Formula & Case & Theory & Remark & out-of-plane IR intensity per cell [km/mol] \\
\hline
α-cristobalite SiO$_2$(101) surface with 4.9 single silanol groups per nm² & band of the skeletal bend at CH bonded to two C and Hf (the 2nd highest in wavenumber of 3 such; 2 modes per cell) at the reacting site after the step O-H* + Hf(MeCp)2Me(OMe) → O-Hf(MeCp)2Me* + MeOH, simulation cell of 1.6 nm² & PBEsol & not checked against measurements; the product may have lower forms & 0.2 \\